Simulation summary

BaAl4O7 [P63/m] / MACE-MPA-0 (machine-learned potential) / elastic constant C44 76.39 GPa / highest Gamma-point phonon wavenumber of the calculated cell 828.8 cm-1 / Hill-averaged Poisson ratio 0.269 / polycrystalline longitudinal elastic wave velocity vl 7.865 km/s / transverse sound velocity vt of the polycrystalline aggregate 4.423 km/s / Debye temperature from elastic wave velocities 640.5 K